Calculated properties

cubic perovskite BaFeO₃, pressurized to 3 GPa by rSCAN -> electronic density of states near the Fermi level (within about 0.2 eV) 0.143 states/eV per atom, electron spin polarization in an energy window around EF 49.96 %, largest on-site spin moment 3.414 μB
tetragonal Ta₃W₂Co (space group P4/mmm, #123) by HSE06 hybrid DFT -> enthalpy of formation 0.02 eV/atom
cubic InPO₄ (space group F4̄3m, #216) by rSCAN (remark: doubtful) -> directional harmonic mean hole mass ⟨1/mh*⟩⁻¹ 4.081 mₑ
rhombohedral Na₂InYI₆ (space group R3, #146) by r2SCAN+D3(BJ) -> enthalpy of formation -1.55 eV/atom
MgZn (space group Cmcm) by DFT-LDA -> V/N 16.9 Å^3/atom
trigonal InGa₅As₆ (space group P31m, #157) by DFT (PBEsol) -> V/N 23.5 Å^3/atom
tetragonal YZrP₂ (space group P4/mmm, #123) by OFR2 -> electronic density of states near the Fermi level (within about 0.2 eV) 0.341 states/eV per atom, mean Fermi velocity ⟨vF⟩ 7.170 10⁵ m/s
monoclinic FeRh₅ (space group P2/m, #10) by r2SCAN meta-GGA -> V/N 13.6 Å^3/atom
orthorhombic KAlSeTe (space group I2₁2₁2₁, #24), same cell size and shape as AgAlSeTe by DD-r2SCANH -> calculated bandgap 3.69 eV
triclinic RuSi₄P₄ (space group P1, #1) by r2SCAN meta-GGA -> V/N 16.8 Å^3/atom
BaCu2Si (space group R-3m) by MACE-MPA-0 (machine-learned potential) -> lowest zone-centre optic mode frequency (negative when imaginary) 61.48 cm^-1
MgZn2Se3 (space group P63mc) by PET-MAD-S 1.6 (machine-learned potential) -> compression modulus 55 GPa
tetragonal NaBaTa₂O₆ (space group P4/mmm, #123) by HSE06 hybrid DFT -> lowest zone-centre optic mode frequency (negative when imaginary) 55.72 cm^-1
Ga6NP4As (space group R3) by r2SCAN meta-GGA -> electron effective mass m* 0.11 mₑ
tetragonal CuAuZnGeS₄ (space group I4̄, #82) by HSE06 hybrid DFT -> enthalpy of formation -0.44 eV/atom
orthorhombic TaAs (space group Immm, #71), same cell size and shape as TaSi by DFT (PBEsol) -> electron-phonon mass enhancement parameter λ 0.900, electronic MFP λe (T = 300 K) 3.076 nm
tetragonal K₂O (space group P4₂/mnm, #136) by ωB97X -> calculated bandgap 6.20 eV
monoclinic BaCaAu₂P₂ (space group C2/m, #12) by DFT (PBEsol) -> calculated bandgap 0.00 eV
tetragonal CaScRh₂ (space group P4/mmm, #123), same cell size and shape as CaYRh₂ by DFT (PBEsol) (remark: doubtful) -> electronic density of states near the Fermi level (within about 0.2 eV) 0.446 states/eV per atom, mean Fermi velocity ⟨vF⟩ 5.578 10⁵ m/s
tetragonal Ba₂VO₄ (space group I4/mmm, #139) by PET-OMat-S (machine-learned potential) -> lowest zone-centre optic mode frequency (negative when imaginary) 95.14 cm^-1
orthorhombic WP, +1% isotropic strain within the (010) plane by DFT (PBEsol) -> electronic density of states near the Fermi level (within about 0.2 eV) 0.439 states/eV per atom, strain energy Es 4.538 meV per atom, average in-plane normal stress (+ tensile, − compressive) 4.815 GPa
rhombohedral W₂Si₃C₅ (space group R3m, #160) by HSE12 -> electronic density of states near the Fermi level (within about 0.2 eV) 0.212 states/eV per atom
monoclinic RbNaZnO₂ (space group C2/c, #15) by PBEsol+D3(BJ) -> V/N 15.2 Å^3/atom
orthorhombic YCu₄Ga (space group Cmmm, #65) by LDA (VWN) -> electronic density of states near the Fermi level (within about 0.2 eV) 0.476 states/eV per atom